Computed values

With PBEsol, we obtain for a single Au adatom at an A step (with a square microfacet) of Zn(0001) (remark: the same calculation in r2SCAN+rVV10 missed its lab check on barriers; probably depends on the cell's size) an interlayer diffusion barrier by the exchange (push-out) mechanism, from the upper step edge of 0.017 eV and a ΔEES for the exchange mechanism, ETS(descent) − ETS(terrace) of -0.173 eV.